{"formula": "WMoS₄", "sg": "Cmm2", "xc": "r2SCAN+rVV10", "average partial charge on tungsten by Bader partitioning [e]": 1.48, "average partial charge on molybdenum by Bader partitioning [e]": 1.29, "average partial charge on sulfur by Bader partitioning [e]": -0.69}
{"formula": "C₁₃H₉Cl₂N₅", "sg": "P1̄", "xc": "r2SCAN+rVV10", "average partial charge on carbon by Bader partitioning [e]": 0.19, "average partial charge on hydrogen by Bader partitioning [e]": 0.13, "average partial charge on nitrogen by Bader partitioning [e]": -0.63, "average partial charge on chlorine by Bader partitioning [e]": -0.23}
{"formula": "TlBr2", "sg": "Pnna", "xc": "r2SCAN+rVV10", "average partial charge on thallium by Bader partitioning [e]": 0.90, "average partial charge on bromine by Bader partitioning [e]": -0.45}
{"formula": "Ag3BSe4", "sg": "Pmn21", "xc": "r²SCAN", "average partial charge on silver by Bader partitioning [e]": 0.36, "average partial charge on boron by Bader partitioning [e]": 0.87, "average partial charge on selenium by Bader partitioning [e]": -0.49}
{"formula": "BeTe", "sg": "P3̄m1", "xc": "r2SCAN+rVV10", "average partial charge on beryllium by Bader partitioning [e]": 1.56, "average partial charge on tellurium by Bader partitioning [e]": -1.56}
{"formula": "BaH₂S₈", "sg": "P1̄", "xc": "r2SCAN+rVV10", "average partial charge on barium by Bader partitioning [e]": 1.53, "average partial charge on hydrogen by Bader partitioning [e]": -0.01, "average partial charge on sulfur by Bader partitioning [e]": -0.19}
{"formula": "Co₂MoAl", "sg": "P4/mmm", "xc": "r²SCAN", "average partial charge on cobalt by Bader partitioning [e]": -1.17, "average partial charge on molybdenum by Bader partitioning [e]": 0.46, "average partial charge on aluminum by Bader partitioning [e]": 1.88}
{"formula": "CaAg₅Ga₂", "sg": "Immm", "xc": "r²SCAN", "average partial charge on calcium by Bader partitioning [e]": 1.42, "average partial charge on silver by Bader partitioning [e]": -0.28, "average partial charge on gallium by Bader partitioning [e]": -0.01}